First-principles data

Formula & Space group & Case & Theory & Remark & Result & experiment \\
\hline
ordered Sn$_{0.75}$Ge$_{0.25}$ & P-4m2, tetragonal & - & DFT-r2SCAN & - & density of states within about 0.2 eV of the Fermi level 0.045 states/eV per atom & - \\
Pb2ScNbO6 & Pmm2 & - & r²SCAN+rVV10 & - & formation energy -2.60 eV per atom & - \\
VTaCSi & R3m, rhombohedral & (0001) biaxial strain, ε = +1.2% & MACE-MPA-0 (machine-learned potential) & - & volume 13.1 Å³ per atom & - \\
In5GaN6 & P3m1 & - & GFN1-xTB (tight binding) & - & volume 16.6 Å³ per atom & - \\
sodium iron oxide Na$_2$FeO$_3$ & Cmc2$_1$, orthorhombic & (001) biaxial strain, ε = +0.5% & PW91 & doubtful: the gap is so narrow that the bands may be inverted & hole mass (harmonic mean over directions) 1.805 m_e & - \\
gold copper iodide AuCu$_2$I$_3$ & P3m1, trigonal & - & PBE+D4 & - & hole mass (harmonic mean over directions) 0.323 m_e & - \\
ordered W$_{0.5}$Mo$_{0.5}$Sb & P-6m2, hexagonal & (10-10) biaxial strain, ε = +1.6% & DFT-PBEsol & - & density of states within about 0.2 eV of the Fermi level 0.561 states/eV per atom; mean Fermi velocity 4.779 10⁵ m/s & - \\
trigonal Te & - & ε_[11-20] = +1.6%, uniaxial & PBE+D3(BJ) & doubtful: the gap is so narrow that the bands may be crossed or inverted & calculated smallest direct gap 0.043 eV & unstrained Te (P3121): band gap = 0.33 eV (298 K) \\
antifluorite Li$_2$Te & - & - & PBE0 & - & calculated smallest direct gap 4.455 eV & - \\
BaPbHf2O6 & P4/mmm & -0.8% biaxial strain in the (001) plane & r²SCAN+SOC & - & hole mass (harmonic mean over directions) 0.555 m_e; energy relative to the unstrained cell 2.258 meV/atom; mean in-plane stress, positive in tension -3.207 GPa & - \\
trigonal Se & P3221 & - & PBE+D3 & - & calculated band gap 0.57 eV & band gap = 1.74 eV (hexagonal, 300 K) \\
TiSi$_3$O$_8$ & P-4m2, tetragonal & ε_[001] = +2%, uniaxial & B3LYP & - & calculated band gap 6.17 eV & - \\
tungsten rhenium oxide W$_2$ReO$_9$ & P-3m1, trigonal & - & MACE-MPA-0 (machine-learned potential) & - & bulk modulus 204 GPa & - \\
HfGe$_3$O$_8$ & P2/m, monoclinic & - & DFT-PBE & - & volume 10.5 Å³ per atom & - \\
gallium aluminum antimonide GaAl$_2$Sb$_3$ & Imm2, orthorhombic & - & DFT-PBEsol & - & longest distance from Al to its first shell of neighbours 2.671 Å & - \\
Hf$_2$Ti$_2$CN$_3$ & R3m, rhombohedral & - & PET-OMat-S (machine-learned potential) & - & formation energy -1.58 eV per atom & - \\